DFT results

With r²SCAN, we obtain for a (10-10)-oriented ZnTe surface (space group P63mc, No. 186) (3.7 Å film) a surface energy of 0.3 J/m^2. As measured, ZnTe (F-43m) has a surface energy of 0.56 J/m² ((110) face, fracture energy, fracture experiments).
Calculations on the (10-11) surface of PtNi2Sn4 (space group R-3m) (10.7 Å film) with HISS yield an electron work function of 4.6 eV.
Calculations on Zr2TaTiO8 (space group C222) with r²SCAN yield a net magnetization of 0.1 μ_B/atom.
With r2SCAN+rVV10, we obtain for a (110)-oriented NiAu4Cu5 surface (space group P4/mmm, No. 123) (4.1 Å film) a density of states within about 0.2 eV of the Fermi energy of 0.544 states/eV per atom.
With HSE06, we obtain for neutral Ta on the Ti site in Sr3TaTi2O9 (space group P-3m1, No. 164) (45-atom cell) a density of states within about 0.4 eV of the Fermi energy of 0.180 states/eV per atom.
Calculations on a neutral Al-site vacancy in ZrRhAl2 (space group P4/mmm, No. 123) (32-atom cell) with HISS+SOC yield a density of states within about 0.4 eV of the Fermi energy of 0.455 states/eV per atom.
With HSE06, we obtain for Y5CS5 (space group C2/m, No. 12) a calculated energy band gap of 0.0 eV.
Calculations on Cu2HgPbS3Se (space group Cm, No. 8) with LDA yield a density of states within about 0.4 eV of the Fermi energy of 0.387 states/eV per atom.
Calculations on a neutral Cl-site vacancy (site 1 of 2) in ordered K0.5Na0.5SnCl3 (space group R3, No. 146) (30-atom cell, from the pure elements) with LDA (remark: doubtful: it includes the strain energy of another functional's geometry) yield an E_form of 3.5 eV.
Calculations on neutral Pb on the Ga site (site 1 of 2) in Ga2PbBr6 (space group R3, No. 146) (36-atom cell, from the pure elements) with MACE-MPA-0+D3(BJ) (machine-learned potential) yield an E_form of 0.3 eV.
With r2SCAN+D3(BJ), we obtain for Hg substituting for In in InAt3 (space group C2/m) (1 in 8) a lattice parameter a of 7.488 Å, a c-axis length of 7.460 Å, an average bond length at the dopant site (6 nearest neighbors) of 3.085 Å and a per-atom volume change ΔV/V_0 of -1.044 %.
Calculations on a (110)-oriented TaCoCuAl surface (space group F-43m, No. 216) (8.4 Å film) with HISS+SOC yield a calculated energy band gap of 0.0 eV.